orthorhombic W$_{2}$SiGe$_{3}$ in Amm2; DFT-PBEsol; speed of sound (longitudinal, polycrystalline) 5.948 km s⁻¹; transverse elastic wave velocity in the polycrystal 3.691 km s⁻¹; θ$_{D}$ from elastic constants 496.6 K
tetragonal germanium (Ge) in P4$_{2}$/mnm; DFT-PBEsol; speed of sound (longitudinal, polycrystalline) 4.716 km s⁻¹; transverse elastic wave velocity in the polycrystal 2.722 km s⁻¹; θ$_{D}$ from elastic constants 304.0 K [experiment: Ge (Fd-3m): longitudinal speed of sound 5.18 km/s (293 K); Ge (cubic, Fd-3m): transverse speed of sound 3.207 km/s (0 K); Ge (phase not stated): Debye temperature 374 K (listed as high-temperature value)]